We ran HSE06 on r²SCAN+rVV10 geometries on cation-deficient wurtzite AlN with 6.25% of cation sites vacant to compensate Zr on 18.8% of cation sites (zero stress, single Al$_{36}$Zr$_9$N$_{48}$ SQS, homogeneous polarization switching via the nonpolar h-BN-like phase) (remark: not checked against measurements) and found that its switching barrier is 104.8 meV per formula unit.

When HfO$_2$ (polar orthorhombic Pca2₁) doped with Ca on 3.12% of the cation sublattice and charge-balanced by vacancies on 1.56% of O sites ((001) film, biaxial strain ε = -1%, one Hf$_{31}$CaO$_{63}$ quasirandom cell, lowest-lying unconstrained +P to −P path found, 32 f.u.) is calculated with DFT-PBEsol (remark: not checked against measurements; the path passes a structure below both polar states), the switching barrier is 29.8 meV per formula unit.

When ZrO$_2$ (polar orthorhombic Pca2₁) doped with Sr on 3.12% of the cation sublattice and charge-balanced by vacancies on 1.56% of O sites (Zr$_{31}$SrO$_{63}$ SQS (one configuration), (001) film strained biaxially by -2%, collective polarization reversal with role reversal of polar and spacer layers) is calculated with HSE06 on r²SCAN+rVV10 geometries (remark: not checked against measurements), the switching barrier is 47.5 meV per formula unit.

When polar orthorhombic ZrO$_2$ (space group Pca2₁) ((001) film at -3% in-plane biaxial strain, single-domain switching via the tetragonal structure) is calculated with DFT-r2SCAN (remark: not checked against measurements), the switching barrier is 48.1 meV per formula unit and the spontaneous polarization (half the charge switched along c) is 62.9 μC/cm².

We ran r²SCAN+rVV10 on polar Pca2₁ Hf$_{0.5}$Zr$_{0.5}$O$_2$ with cation-site La and anion-site F fractions of 6.25% and 3.12% respectively (stress-free, one SQS (Hf$_{15}$Zr$_{15}$La$_2$O$_{62}$F$_2$), homogeneous switching, polar layers become spacers and spacers become polar) (remark: not checked against measurements; the band's highest image may be no saddle; another path to the same state is lower) and found that its switching barrier is 83.1 meV per formula unit.

We ran r²SCAN+rVV10 on polar orthorhombic (space group No. 29) ZrO$_2$ with Si on 6.25% of cation sites and uncompensated V_O on 3.12% of the O sublattice (unstressed, one Zr$_{30}$Si$_2$O$_{62}$ SQS, uniform polarization inversion, SA-type oxygen displacement across the cation planes, Pbcm structure on the path) (remark: not checked against measurements) and found that its switching barrier is 177.8 meV per formula unit, its energy of the reversed state relative to the start, with the dopants left in place is 39.8 meV per formula unit and its spontaneous polarization (half the charge switched along c) is 75.5 μC/cm².

When polar orthorhombic (Pca21) HfO$_2$ with Ti on 6.25% of the cation sites (Hf$_{30}$Ti$_2$O$_{64}$ SQS (one configuration), (111) film strained biaxially by -1%, collective polarization reversal with role reversal of polar and spacer layers) is calculated with HSE06 on r²SCAN+rVV10 geometries (remark: not checked against measurements; may be too low, as this method's own top may lie elsewhere), the switching barrier is 42.6 meV per formula unit.

When w-AlN:La with La at 16.7% of cation sites ((0001) film, biaxial strain ε = 0%, one Al$_{40}$La$_8$N$_{48}$ quasirandom cell, lowest-lying unconstrained +P to −P path found, 48 f.u.) is calculated with HSE06 on r²SCAN+rVV10 geometries (remark: not checked against measurements), the switching barrier is 40.4 meV per formula unit.